{"formula": "amorphous InGaZnO4 (cooled at 3 K/ps)", "case": "O atom (bonded to 2 In and 1 Zn; 3.49 Å from the defect) at an O vacancy holding one H (charge -1; as H on metal; the missing O was bonded to 2 Ga and 2 Zn; nearest metals Zn at 1.3 Å, Zn at 1.6 Å, Ga at 2.3 Å, In at 2.8 Å and Ga at 3.2 Å)", "xc": "DFT (r2SCAN)", "remark": "such values missed their lab check; a learned potential made the glass; it may ionize in a larger cell; metals trap two of the electrons, and in HSE06 such forms are almost never as stable as charge +1", "¹⁷O quadrupolar coupling constant C_Q [MHz]": 6.33, "η (EFG)": 0.43}
{"formula": "amorphous InGaZnO_x (In/Ga/Zn molar ratio 2/2/1)", "case": "O atom (bonded to 3 In and 1 Zn at 2.09 to 2.26 Å), sample 4, generated by quenching, no defect introduced", "xc": "LAK on r²SCAN geometries", "remark": "such values missed their lab check; a learned potential made the glass; the sign means little, as η is near 1", "¹⁷O quadrupolar coupling constant C_Q [MHz]": -1.71}
{"formula": "amorphous InGaZnO_x (In/Ga/Zn molar ratio 1/4/1)", "case": "O atom (bonded to 2 Ga and 1 Zn at 1.83 to 1.90 Å), sample 1, generated by quenching, no defect introduced", "xc": "DFT (r2SCAN)", "remark": "such values missed their lab check; a learned potential made the glass; the sign means little, as η is near 1", "¹⁷O quadrupolar coupling constant C_Q [MHz]": 4.84, "η (EFG)": 1}